Simulation summary

Ba2ThGeO6 (space group Fm-3m); r2SCAN meta-GGA; ρ: 7.53 g/cm^3; decomposition energy ΔE_d (compound minus competing phases): 126 meV/atom; cohesive energy: 6.13 eV per atom